{"compound": "La3PbI3", "space_group": "I4132", "method": "r2SCAN", "density [g/cm³]": 5.99, "formation energy ΔEcp relative to the most competing phases [meV/atom]": -13, "energy of cohesion [eV per atom]": 4.00, "N(EF) [per eV per atom]": 0.47}
{"compound": "RhNb", "space_group": "P4/mmm", "method": "r2SCAN", "formation energy from the elements [eV per atom]": -0.45}
{"compound": "TaHfSe4", "space_group": "Pm", "method": "r2SCAN", "bulk elastic modulus [GPa]": 31}
{"compound": "FeHf24Ge15", "space_group": "Imm2", "method": "r2SCAN", "bulk elastic modulus [GPa]": 142}
{"compound": "rock-salt HfC", "space_group": "Fm-3m", "method": "r²SCAN+rVV10", "magnetization M [μB per atom]": 0.00}
{"compound": "Sr3Sn2O7", "space_group": "I4/mmm", "method": "r2SCAN", "density [g/cm³]": 5.96, "formation energy ΔEcp relative to the most competing phases [meV/atom]": 14, "energy of cohesion [eV per atom]": 5.21}
{"compound": "ZnLi2Se2", "space_group": "P3m1", "system": "neutral selenium vacancy (V_Se)", "method": "r²SCAN+rVV10", "change in total supercell magnetisation on introducing a vacancy [μ_B]": 0.00}
{"compound": "Rb2RuONBr5", "space_group": "Pnma", "method": "HSE06", "computed band gap [eV]": 3.10}
{"compound": "Sc2Ni3Ru", "space_group": "P63/mmc", "method": "r2SCAN", "density [g/cm³]": 7.21, "formation energy ΔEcp relative to the most competing phases [meV/atom]": 5, "energy of cohesion [eV per atom]": 5.18, "N(EF) [per eV per atom]": 1.08}
{"compound": "TaCoTe3(100)", "space_group": "P21/m", "method": "r²SCAN+rVV10", "specific surface energy [J/m^2]": 0.18}
{"compound": "Ba3SnO4", "space_group": "Pmn21", "method": "r2SCAN", "remark": "no self-trapped carrier was found", "energy gain on self-trapping of an excess electron [eV]": 0.00}
{"compound": "Zr3Co4Ge4", "space_group": "Immm", "method": "r2SCAN", "formation energy from the elements [eV per atom]": -0.59}
{"compound": "Ta2W5Mo5", "space_group": "C2/m", "method": "r2SCAN", "shear modulus [GPa]": 131, "Young's modulus [GPa]": 341}
{"compound": "Fe4GeAs3", "space_group": "Pm", "system": "(101) surface", "method": "r2SCAN", "adsorption energy of COOH calculated with the r²SCAN functional [eV]": -1.13, "adsorption energy of HCOO calculated with the r²SCAN functional [eV]": -1.75, "r²SCAN relative adsorption energy ΔΔE_ads(COOH − HCOO) [eV]": 0.62}
{"compound": "Ga3Co8Fe4Ge", "space_group": "R-3m", "method": "r2SCAN", "bulk elastic modulus [GPa]": 207}
{"compound": "Co3Pt7", "space_group": "P4/mmm", "method": "r²SCAN+rVV10", "density [g/cm³]": 18.33, "formation energy ΔEcp relative to the most competing phases [meV/atom]": 6, "energy of cohesion [eV per atom]": 5.92, "N(EF) [per eV per atom]": 0.67}